Calculated properties

## [Cu(H3SiO4)(OH)(H2O)3] in water, square pyramidal, doublet, ligand bound by 1 O, protonated at O ×3; ligand, in any protonation state: silicate
ωB97M-V/SMD//B3LYP-D4 with no outer waters results
IAO-derived charge on the copper atom: 1.41 e
intrinsic atomic orbital (IAO) charge of the H3SiO4 ligand: -0.89 e
average IAO charge per water ligand: 0.05 e
net IAO charge on coordinated hydroxide: -0.67 e
net atomic charge of the most positive H from IAO population analysis: 0.436 e
electron spin population at the copper centre: 0.73